First-principles data

Task: estimate the rev-vdW-DF2 result for the band of the C-C stretch of CH bonded to two C and Ru (mixed with the bend of CH bonded to two C and Ru; the 5th highest in wavenumber of 5 such; one mode per cell) at the reacting site after the step RuCp2 → Ru(C5H5)* + C5H5* on clean Ru(0001) surface (in-plane cell area of 1.0 nm²) (remark: not checked against measurements; the product may have lower forms).
Answer: absolute IR intensity A per cell (E-field perpendicular to the surface) 0.0 km/mol

Q: What does r²SCAN with HSE06 band edges give for Co replacing Mg in cubic MgZn7Se8 (space group F-43m) (atomically ordered alloy) (remark: a charge may not be stable; this method missed its lab check)?
A: The q_max (stable charge states) is 1 e.

Q: What does optB88-vdW//rev-vdW-DF2 give for the reaction RhCp(CO)* → Rh(CO)* + (Cp)* on Rh(100) (remark: the same calculation in rev-vdW-DF2 missed its lab check; a ligand is bound by another atom than usual; an adsorbate's ring lies on the surface, and has nearly left its metal)?
A: The transition-state energy relative to the adsorbed reactant is 0.53 eV.

Q: What does ωB97X-D3(BJ) give for the reactant complex of the gas-phase abstraction Rh(MeCp)(chd) + OH → Rh(cyclo[C(CH2)CHCHCHCH])(chd) + H2O (doublet; chd: 1,3-cyclohexadiene)?
A: The ΔS with respect to the free reactants at 298 K and 1 bar is -140.4 J/(mol K), the additional inter-reactant Rh–O bond distance is 2.09 Å, the Mayer bond order (MBO) of the additional Rh–O bond linking the reactants is 0.68, the sum of Hirshfeld atomic charges Σq over the fragment from reactant 1 is 0.33 e and the excess of spin-up over spin-down electrons on the first reactant's atoms is 0.87.

Q: What does PBEsol give for vacancy-compensated C-doped Hf0.5Zr0.5O2 (monoclinic, P21/c) with 1.56% C on anion sites and 1.56% vacancies on O sites (fully relaxed, single Hf16Zr16CO62 SQS) (remark: not checked against measurements)?
A: The pseudocubic short-axis length is 5.123 Å, the length of the middle pseudocubic axis is 5.191 Å and the length of the longest pseudocubic cell edge is 5.299 Å.

Q: What does r²SCAN ΔSCF on r²SCAN+rVV10 geometries give for a C atom (in C6H18N3Ti; bonded to 3 H and N; one of 6 alike) of the adsorbed product of the step O-H* + Ti(NMe2)4 → O-Ti(NMe2)3* + HNMe2 on hydroxylated bixbyite Y2O3(111), with 3.1 bridging OH per nm² (coverage 0.52 per nm²) (remark: its lab check passed, but had no case like this; the product may have lower forms)?
A: The BE(C 1s) relative to E_vac of the surface prior to adsorption (single-line experimental calibration) is 289.82 eV.

Task: estimate the LAK on r²SCAN geometries result for an O atom (bonded to 2 In and 2 Zn; 3.40 Å from the defect) at interstitial H (charge -1; as H on metal; nearest metals In at 1.8 Å, Ga at 2.2 Å, Ga at 2.5 Å, Ga at 2.7 Å and In at 2.8 Å) in a-InGaZnO (In:Ga:Zn = 1:4:1) (remark: such values missed their lab check; a learned potential made the glass; usually not the lowest form at this charge; includes a lasting rearrangement of the glass).
Answer: electric quadrupole coupling constant C_Q of the O-17 nucleus 2.54 MHz

Task: estimate the optB88-vdW//rev-vdW-DF2 result for CH3 adsorbed on Si-terminated CoSi2(111) precovered with 3.4 (EtCp) per nm² (1.49 nm² cell) (remark: the same calculation in rev-vdW-DF2 missed its lab check on clean surfaces; the layer has a lower arrangement that the search missed).
Answer: ΔE_ads (negative for stable adsorption) -2.35 eV